Simulation summary

Formula; System; Method; Remark; Log10 of the uptake rate on Mo(110) over that on Si3N4 (150 °C); Log10 of the uptake rate on Mo(110) over that on Si3N4 (250 °C)
bare Mo(110) versus amorphous Si3N4 with 4.3 NH2 and 4.3 NH per nm²; "initial uptake of bis(tert-butylimido)bis(dimethylamido)molybdenum after the inhibitor acetylacetone (enol) (100 Pa; a layer with a one-molecule gap in each cell wherever it stays), precursor at 10 Pa"; transition-state theory on r2SCAN+rVV10 (no better than guessing on published processes); "this method missed its lab check on sticking probabilities; first steps on ideal surfaces, not a film's selectivity; one patch of a glass that a learned potential made; the slab has a lower form; this approach missed its lab check on selectivity; uptake on Mo(110) may be too low"; -15.3; -12.9